Calculated properties

1. α-cristobalite SiO2(101) with 4.9 single silanols per nm², reaction O-WCl4* + H2O2 → O-WCl3(OOH)* + HCl (co-reactant's ligand exchange; following O-H* + WCl5 → O-WCl4* + HCl; the grafted W is bonded to one O and one OH of the surface), 1.63 nm² cell: r2SCAN+rVV10 W–O distance for the bond formed in the reaction, in the product 1.93 Å, H–O distance for the bond formed in the reaction, in the product 0.96 Å